Simulation summary

| Compound | Symmetry | System | Functional | Remark | Result |
|---|---|---|---|---|---|
| InGaZnO4 | P2/m | Se on O's site, with its cations ordered, on the O site with 2 Ga + 2 Zn neighbours at a mean 2.03 Å, net spin 0 μB at charge +2 and 1 μB at charge +1 | r2SCAN | one charge is never the lowest (negative U); this method missed its lab check | (+2/+1) defect level above the top of the valence band 0.20 eV; (+2/+1) defect level below the bottom of the conduction band 1.59 eV |
| a-InZnO (In:Zn = 1:5) | - | O atom (neighbours Zn at 1.91 Å (which has 3 O), Zn at 2.01 Å (3 O), In at 2.18 Å (5 O), In at 2.26 Å (5 O); 2.08 Å from the defect) at an O vacancy holding one H (charge -1; as H on metal; the missing O was bonded to 1 In and 3 Zn; nearest metals Zn at 1.8 Å, Zn at 2.2 Å, In at 2.3 Å, Zn at 2.5 Å and Zn at 3.1 Å) | HSE06 on r2SCAN geometries | such values missed their lab check; a learned potential made the glass; it may ionize in a larger cell; metals trap two of the electrons, and in HSE06 such forms are almost never as stable as charge +1 | ¹⁷O quadrupole coupling C_Q (eQV_zz/h) 2.41 MHz; asymmetry ηQ of the quadrupole coupling tensor 0.37 |
| three-layer MoSe₂/MoSe₂/WSe₂ van der Waals heterostructure in the AbA BaB AcA configuration (listed from the bottom up) | - | sites lettered from the bottom, anions in capitals, strained to a common lattice | LDA | not checked against measurements | E_VBM − E_vac (top side) -5.225 eV; E_CBM − E_vac (top side) -4.290 eV |
| neutral Al atom interacting with a neutral Mo atom in vacuum | - | lowest electronic state found, relative to the separate atoms | scalar-relativistic CCSD(T) | not checked against measurements; less sure, as one determinant describes the pair poorly | energy relative to the separated atoms at R = 0.9 Å 156.8 eV |
| neutral Mg atom interacting with a neutral Rb atom in vacuum | - | lowest electronic state found, head-on collision, by centre-of-mass energy | scalar-relativistic MP2 | not checked against measurements | distance of closest approach at 1 eV 2.758 Å; distance of closest approach at 3 eV 2.251 Å; distance of closest approach at 10 eV 1.708 Å; distance of closest approach at 30 eV 1.345 Å; distance of closest approach at 100 eV 0.985 Å; distance of closest approach at 300 eV 0.714 Å |
| CH₃Cl* → CH₃* + Cl* on the Mo/N-terminated β-Mo₂N(001) surface | - | - | harmonic transition-state theory on rev-vdW-DF2 | this method missed its lab check on barriers | log₁₀ of the forward rate constant kf (s⁻¹) at 200 °C 9.8; log₁₀ of the forward rate constant kf (s⁻¹) at 300 °C 10.5; log₁₀ of the forward rate constant kf (s⁻¹) at 400 °C 11.1; log10 kb (s⁻¹ per site, unit coverages) at 300 °C -5.6; log10 of the fraction of gas-phase collisions with the surface that lead to reaction at 300 °C 0.0 |
| monolayer SnSe (SnS type) | - | in a form with no polar shift, on the polar form's lattice | PBEsol | not checked against measurements; it has no polar well | energy relative to the polar phase 0.00 meV per 4-atom cell |
| amorphous In-Ga oxide (In:Ga = 1:2) | - | O atom (neighbours Ga at 1.89 Å (which has 4 O), Ga at 2.02 Å (5 O), In at 2.14 Å (5 O), In at 2.57 Å (5 O), In at 2.60 Å (6 O); 2.68 Å from the defect) at an O vacancy holding one H (charge -1; as H on metal; the missing O was bonded to 4 In; nearest metals In at 2.0 Å, In at 2.1 Å, In at 2.2 Å, In at 2.8 Å and Ga at 3.3 Å) | HSE06 ΔSCF on r2SCAN geometries | not checked against measurements; a learned potential made the glass; metals trap two of the electrons, and in HSE06 such forms are almost never as stable as charge +1; without the cell's charged background, about 0.2 eV higher per unit of positive charge | ΔBE(O 1s) relative to the O mean in the defect-free film -0.33 eV |